r²SCAN predicts that V4Si2CN (space group P-3m1) has a reflectivity (450 nm) of 45 %, a reflectivity (550 nm) of 51 %, a reflectivity (633 nm) of 53 % and a reflectivity (650 nm) of 55 %.

r²SCAN predicts that BaZnSi (space group P-6m2) has a reflectivity (450 nm) of 39 %, a reflectivity (550 nm) of 32 %, a reflectivity (633 nm) of 43 % and a reflectivity (650 nm) of 45 %.

r²SCAN predicts that monoclinic PtPd₂Te₄ (space group No. 12) has a reflectivity (450 nm) of 58 %, a reflectivity (550 nm) of 65 %, a reflectivity (633 nm) of 69 % and a reflectivity (650 nm) of 70 %.

r²SCAN predicts that orthorhombic Co₂Ta₃Ti (space group No. 42) has a reflectivity (450 nm) of 55 %, a reflectivity (550 nm) of 58 %, a reflectivity (633 nm) of 60 % and a reflectivity (650 nm) of 61 %.

r²SCAN predicts that tetragonal Ga₂Mn₂YC (space group No. 123) has a reflectivity (450 nm) of 46 %, a reflectivity (550 nm) of 53 %, a reflectivity (633 nm) of 56 % and a reflectivity (650 nm) of 56 %.

r²SCAN+rVV10 predicts that YSbTe (space group P4/nmm) has a reflectivity (450 nm) of 41 %, a reflectivity (550 nm) of 32 %, a reflectivity (633 nm) of 37 % and a reflectivity (650 nm) of 39 %.

r²SCAN predicts that orthorhombic AlZrMg₁₄ (space group No. 38) has a reflectivity (450 nm) of 78 %, a reflectivity (550 nm) of 78 %, a reflectivity (633 nm) of 79 % and a reflectivity (650 nm) of 79 %.

r²SCAN gives tetragonal Al₂AuNiLa (space group No. 129) a reflectivity (450 nm) of 49 %, a reflectivity (550 nm) of 47 %, a reflectivity (633 nm) of 54 % and a reflectivity (650 nm) of 54 %.

r²SCAN gives tetragonal IrTiLa (space group No. 129) a reflectivity (450 nm) of 47 %, a reflectivity (550 nm) of 43 %, a reflectivity (633 nm) of 48 % and a reflectivity (650 nm) of 49 %.

r²SCAN gives tetragonal Al₉Pt₂Ca (space group No. 141) a reflectivity (450 nm) of 63 %, a reflectivity (550 nm) of 65 %, a reflectivity (633 nm) of 67 % and a reflectivity (650 nm) of 68 %.

r²SCAN gives orthorhombic Ni₂Mg₅La (space group No. 71) a reflectivity (450 nm) of 68 %, a reflectivity (550 nm) of 64 %, a reflectivity (633 nm) of 63 % and a reflectivity (650 nm) of 63 %.

r²SCAN gives orthorhombic CuNi₂Zr (space group No. 59) a reflectivity (450 nm) of 55 %, a reflectivity (550 nm) of 54 %, a reflectivity (633 nm) of 57 % and a reflectivity (650 nm) of 57 %.